B2GP-PLYP-D3(BJ)//ωB97X-D3(BJ) run on gas-phase dissociation HfCp(OMe)2 → Hf(OMe)2 + Cp (remark: not checked against measurements) finished: bond cleavage energy at 0 K = 4.23 eV
r2SCAN-D4//ωB97X-D3(BJ) run on the gas-phase dissociation BH2(tBu) → BH2 + tBu (remark: not checked against measurements) finished: bond cleavage energy at 0 K = 3.69 eV
B2GP-PLYP-D3(BJ)//ωB97X-D3(BJ) run on gas-phase dissociation GeMe3(Me-amd) → GeMe3 + Me-amd, Me-amd: N,N'-dimethylacetamidinato (remark: not checked against measurements) finished: bond cleavage energy at 0 K = 3.55 eV
PBE0-D3(BJ)//ωB97X-D3(BJ) run on the gas-phase dissociation ScCl3(CO) → ScCl2(CO) + Cl (remark: not checked against measurements) finished: bond cleavage energy at 0 K = 4.61 eV
r2SCAN-D4//ωB97X-D3(BJ) run on gas-phase dissociation InMe2(iPr) → InMe(iPr) + CH3 (remark: not checked against measurements) finished: bond cleavage energy at 0 K = 2.35 eV
ωB97M-V//ωB97X-D3(BJ) run on gas-phase dissociation MoO2Me → MoO2 + CH3 (remark: not checked against measurements) finished: bond cleavage energy at 0 K = 3.00 eV
B2GP-PLYP-D3(BJ)//ωB97X-D3(BJ) run on gas-phase dissociation Nb(NtBu)(NEt2)2 → Nb(NtBu)(NEt2) + NEt2 (remark: not checked against measurements; a ground state's spin is unsure) finished: bond cleavage energy at 0 K = 4.09 eV
PBE0-D3(BJ)//ωB97X-D3(BJ) run on the gas-phase dissociation FCN → CN + F, parent molecule: cyanogen fluoride (remark: not checked against measurements) finished: bond cleavage energy at 0 K = 5.41 eV
r2SCAN-D4//ωB97X-D3(BJ) run on the gas-phase dissociation NCl2Br → NClBr + Cl (remark: not checked against measurements) finished: bond cleavage energy at 0 K = 1.36 eV
ωB97M-V//ωB97X-D3(BJ) run on gas-phase dissociation c-C4H7F → C4H6F (SMILES F[C]1CCC1) + H, parent molecule: fluorocyclobutane (remark: not checked against measurements) finished: bond cleavage energy at 0 K = 4.21 eV
r2SCAN-D4//ωB97X-D3(BJ) run on the gas-phase dissociation MoF2(NH2) → MoF(NH2) + F (remark: not checked against measurements) finished: bond cleavage energy at 0 K = 5.53 eV
CCSD(T)//ωB97X-D3(BJ) run on gas-phase dissociation HfEtCl → HfCl + C2H5 (remark: not checked against measurements; the spin-orbit correction may lower a closed shell slightly too much) finished: bond cleavage energy at 0 K = 2.93 eV